Be2SnSiP4 (100) surface (#82), 10.5 Å slab by r²SCAN+rVV10 → surface energy 1.38 J/m2
yttrium selenide fluoride (10-10) surface (#194), 3.5 Å slab by PET-MAD-S 1.6+D3(BJ) (machine-learned potential) → surface energy 0.77 J/m2
BaFe2H6 (10-11) surface (#191), 9.2 Å slab by DFT-PBEsol → surface energy 0.77 J/m2
LaAuSn (110) surface (#216), 7.3 Å slab by DFT (LDA) (remark: doubtful: it includes the strain energy of another functional's geometry) → surface energy 1.31 J/m2
Y2Pt6Si (0001) surface (#166), 17.3 Å slab by hybrid DFT (HSE06) (remark: doubtful: it includes the strain energy of another functional's geometry) → surface energy 0.93 J/m2
ZrPdSn (P63/mmc), (11-20) surface, 9.3 Å film by r²SCAN+D3(BJ) → surface energy 1.76 J/m2
NbMo2 (110) surface (#139), 11.2 Å slab by HISS (remark: doubtful: it includes the strain energy of another functional's geometry) → surface energy 3.29 J/m2
WMoIrAg (010) surface (#25), 11.2 Å slab by DFT-PBEsol → surface energy 2.35 J/m2
Ti2Zn5Si (100) surface (#55), 10.9 Å slab by DFT-PBEsol → surface energy 2.08 J/m2
Y4N3 (I4/mmm), (100) surface, 4.9 Å film by hybrid DFT (HSE06) (remark: doubtful: it includes the strain energy of another functional's geometry) → surface energy 0.96 J/m2
K2PbSnAs2 (11-20) surface (#156), 4.2 Å slab by rev-vdW-DF2 (remark: doubtful: it includes the strain energy of another functional's geometry) → surface energy 0.40 J/m2
ScNi2B2C (I4/mmm), (100) surface, 8.4 Å film by DFT-PBEsol → surface energy 2.60 J/m2
Au6AgIn2 (P42/mnm), (100) surface, 4.4 Å film by PET-OMAD-S (machine-learned potential) → surface energy 1.02 J/m2
Hf3Rh2NiGa3 (10-10) surface (#189), 18.4 Å slab by DFT-PBEsol → surface energy 2.28 J/m2
VW3CN3 (11-20) surface (#156), 7.1 Å slab by PET-MAD-S 1.6 (machine-learned potential) → surface energy 2.76 J/m2
L12 titanium trialuminide (111) surface, 11.4 Å slab by DFT-PBEsol → surface energy 1.13 J/m2
TaNi2Ga (110) surface (#225), 8.4 Å slab by DFT (r2SCAN) → surface energy 2.10 J/m2
InGa2P2Sb (010) surface (#8), 4.1 Å slab by hybrid DFT (HSE06) → surface energy 0.48 J/m2
HfPdSb (Pnma), (010) surface, 8.7 Å film by MS-PBEl (remark: doubtful: it includes the strain energy of another functional's geometry) → surface energy 1.24 J/m2
ZnAlNO (Pca21), (100) surface, 11.0 Å film by r²SCAN+D3(BJ)-ATM → surface energy 1.89 J/m2
La2Pd6Al (0001) surface (#166), 17.4 Å slab by PET-OMat-S (machine-learned potential) → surface energy 0.83 J/m2
CaMgCu2P2 (P-3m1), (11-20) surface, 3.9 Å film by PET-OMAD-S (machine-learned potential) → surface energy 0.99 J/m2
TaRuFeAl (F-43m), (110) surface, 17.0 Å film by PET-OMat-S+D3(BJ) (machine-learned potential) → surface energy 3.33 J/m2
HgZn2S2Se (P3m1), (11-20) surface, 7.9 Å film by hybrid DFT (HSE06) → surface energy 0.28 J/m2
CaAgBi (P63mc), (10-10) surface, 8.3 Å film by PET-OMAD-S (machine-learned potential) → surface energy 0.84 J/m2
V7Rh (100) surface (#139), 10.4 Å slab by SevenNet-0 (machine-learned potential) → surface energy 2.55 J/m2
ScPd (010) surface (#63), 9.8 Å slab by DFT (r2SCAN) → surface energy 1.18 J/m2
NbRhCoGa (110) surface (#216), 8.6 Å slab by DFT (r2SCAN) (remark: doubtful: it includes the strain energy of another functional's geometry) → surface energy 2.20 J/m2
YNi2Sb2 (100) surface (#129), 8.7 Å slab by OFR2 (remark: doubtful: it includes the strain energy of another functional's geometry) → surface energy 0.84 J/m2
CdAl4Sb4S (R3m), (11-20) surface, 6.5 Å film by SevenNet-0 (machine-learned potential) → surface energy 0.39 J/m2
In3Al2P4As (100) surface (#5), 9.1 Å slab by hybrid DFT (HSE06) (remark: doubtful: it includes the strain energy of another functional's geometry) → surface energy 1.45 J/m2
MgPb3S3Se (010) surface (#8), 8.2 Å slab by hybrid DFT (HSE06) → surface energy 0.26 J/m2